Computed values

PET-OMAD-S (machine-learned potential) gives rhombohedral ordered In₀.₄Al₀.₆As (space group R3m) an elastic constant C44 of 25.57 GPa, a νH of 0.290, a calculated Vickers hardness (empirical relation) of 4.475 GPa, a longitudinal sound velocity vl (polycrystalline) of 4.690 km s⁻¹, a vt (polycrystal) of 2.549 km s⁻¹ and a Debye characteristic temperature from elastic data of 289.8 K.
PBE gives tetragonal TiNbO₄ (space group P-42₁m) an elastic constant C44 of 94.06 GPa and a maximum atom-resolved spin moment of 0.217 μ_B.
MACE-MPA-0 (machine-learned potential) predicts that rhombohedral ordered In₀.₂Ga₀.₈P (space group R3m) has an elastic constant C44 of 34.76 GPa, a νH of 0.282, a calculated Vickers hardness (empirical relation) of 5.866 GPa, a longitudinal sound velocity vl (polycrystalline) of 5.563 km s⁻¹, a vt (polycrystal) of 3.066 km s⁻¹ and a Debye characteristic temperature from elastic data of 362.8 K.
MACE-MPA-0 (machine-learned potential) predicts that tetragonal SrPbGe₂O₆ (space group P4/mmm) has an elastic constant C44 of 138.6 GPa.
SevenNet-0 (machine-learned potential) gives rhombohedral ordered Ga₁.₅Al₀.₅O₃ (space group R3) an elastic constant C44 of 69.44 GPa, a νH of 0.318, a longitudinal sound velocity vl (polycrystalline) of 7.513 km s⁻¹, a vt (polycrystal) of 3.881 km s⁻¹ and a Debye characteristic temperature from elastic data of 605.9 K.
MACE-MPA-0 (machine-learned potential) predicts that rhombohedral K₄ZnPAs (space group R3m) has an elastic constant C44 of 4.99 GPa, a νH of 0.276, a longitudinal sound velocity vl (polycrystalline) of 3.394 km s⁻¹, a vt (polycrystal) of 1.887 km s⁻¹ and a Debye characteristic temperature from elastic data of 189.9 K.
SevenNet-0 (machine-learned potential) predicts that MgCdZn4O6 (space group P3m1) has an elastic constant C44 of 26.39 GPa.
In the lab, HgIn2Te4 (I-42m) shows a C44 of 21.4 GPa (defect stannite, single crystal, ultrasonic pulse superposition). r2SCAN gives HgIn2Te4 (space group I-42m) an elastic constant C44 of 17.66 GPa, a νH of 0.275, a longitudinal sound velocity vl (polycrystalline) of 2.710 km s⁻¹, a vt (polycrystal) of 1.510 km s⁻¹ and a Debye characteristic temperature from elastic data of 151.6 K.